{"compound": "CoPt3", "space_group": "Pm-3m", "measured": "ordered moment 1.64 μB (Cu3Au type, for Co, atomically ordered)", "method": "GGA-PBEsol", "density of states within about 0.4 eV of the Fermi level [states/eV per atom]": 1.317, "spin polarisation near the Fermi level [%]": -44.38, "largest spin moment on one atom [μB]": 1.917}